C₅H₁₃N₃O₃ in P-1, +1% equibiaxial strain in (001) by rVV10 (remark: doubtful: the cell isn't fully relaxed) -> strain energy E_s 0.235 meV per atom, mean in-plane stress (negative in compression) 0.412 GPa
Br₄HgLi₂ in Fmm2 by PET-OMAD-S (machine-learned potential) -> cell volume per atom 28.4 A^3/atom
Ni₅Zn in Cmmm, cell parameters taken from MgNi₅ by PBEsol+DMFT -> calculated energy band gap 0.00 eV
Al₄NiSi₂Y₂ in I4/mmm by DFT-r2SCAN -> DOS near E_F (about ±0.2 eV) 0.347 states/eV per atom
ordered SnSe₀.₅Te₀.₅, free-standing 2D crystal by GW (G0W0@PBE) -> calculated energy band gap 0.61 eV
calcite-type FeBO3 in R-3c, +2% uniaxial strain along [0001], other dimensions held by DFT-r2SCAN -> net spin moment 0.00 μB/atom
As₂CCs₂ in I4/mmm by TASK -> directional harmonic mean hole mass ⟨1/m_h*⟩⁻¹ 1.471 m_0
Al₃Mo₄Nb in P4/mmm by DFT-r2SCAN -> DOS near E_F (about ±0.2 eV) 0.559 states/eV per atom
CdSeSnTe, free-standing 2D crystal, biaxial in-plane strain ε = -1% by DFT-r2SCAN -> strain energy E_s 1.692 meV per atom, average in-plane stress (tensile positive) -0.484 N/m
NiPd₅Si₃ in I-4m2, uniaxial strain ∥ [100]: -0.5% by DFT-r2SCAN -> DOS near E_F (about ±0.2 eV) 0.464 states/eV per atom, strain energy E_s 0.238 meV per atom, applied uniaxial stress (σ > 0 for tension) -0.839 GPa
AgCaPdSi₂ in I-4m2 by WC -> DOS near E_F (about ±0.2 eV) 0.435 states/eV per atom
ordered In₀.₅Ga₀.₅S₀.₅Se₀.₅ in Pmn2₁, -1% equibiaxial strain in (001) by GLLB-SC -> conduction-band effective mass 0.39 m_0
CuPd₂Zr in I4/mmm, -4.5% equibiaxial strain in (110) by DFT-PBEsol -> DOS near E_F (about ±0.2 eV) 0.400 states/eV per atom, average band velocity magnitude at E_F 4.878 10⁵ m/s, strain energy E_s 70.06 meV per atom, mean in-plane stress (negative in compression) -16.36 GPa
GaBN2 in P-6m2, at 2 GPa by DFT (LDA) (remark: doubtful: it relaxed to a cell whose proportions differ from the given one's by over 8%) -> cell volume per atom 11.4 A^3/atom
KAlSe2 in I-42d by DFT-PBEsol -> elastic stiffness coefficient c44 14.04 GPa, modulus of rigidity (Hill average) 7.17 GPa, VRH Young's modulus 19.76 GPa, isotropic Poisson ratio (VRH) 0.378, polycrystalline longitudinal sound velocity 3.325 km s⁻¹, isotropic aggregate V_S 1.474 km s⁻¹
potassium cyanide in Cc, pressurized to 0.5 GPa by DD-r²SCANH -> calculated energy band gap 10.04 eV
RhY₃Zn₂ in P4/mmm by MACE-MPA-0 (machine-learned potential) -> lowest zone-center optical phonon frequency (negative if imaginary) 59.20 cm⁻¹
K3InH2F4 in C2/m by vdW-DF-C09 -> calculated energy band gap 5.08 eV
Pb4Zn2Se5Te in P-3m1 by PET-OMat-S (machine-learned potential) (remark: without LO-TO splitting) -> maximum zone-center phonon frequency (no LO-TO splitting) 150 cm⁻¹
C₉H₅N in P-1, pressurized to 1 GPa by HISS (remark: doubtful) -> conduction-band effective mass 2.04 m_0
hexagonal WC in P-6m2, +1.5% uniaxial strain along [11-20] by SOGGA -> DOS near E_F (about ±0.2 eV) 0.146 states/eV per atom, strain energy E_s 4.129 meV per atom, applied uniaxial stress (σ > 0 for tension) 8.739 GPa
NiTa₄ in I4/m by DFT-r2SCAN -> DOS near E_F (about ±0.2 eV) 1.038 states/eV per atom
inverse Heusler Fe2CoSi in F-43m, +3% biaxial strain in the (001) plane by DFT (LDA) -> DOS near E_F (about ±0.2 eV) 0.506 states/eV per atom, average band velocity magnitude at E_F 3.436 10⁵ m/s, spin polarization around the Fermi energy 1.37 %, maximum spin magnetic moment on a single atom 2.494 μB, magnetocrystalline anisotropy energy (positive for an easy axis) -0.013 meV per atom, K_u -0.199 MJ/m³
tristrontium tungstate in Fm-3m, pressurized to 3 GPa by CHGNet 0.3.0 (machine-learned potential) -> cell volume per atom 15.5 A^3/atom